Calculated properties

compound; symmetry; case; functional; result
hexagonal ordered TiSi0.5Ge0.5; P-6m2, no. 187; -; PBEsol; formation energy per atom -0.44 eV/atom
tetragonal ordered Ge0.2Si0.8C; I-4m2, no. 119; +1.2% uniaxial strain along [110]; PBEsol; "energy relative to the unstrained structure 1.496 meV/atom; uniaxial stress (tension positive) 3.784 GPa"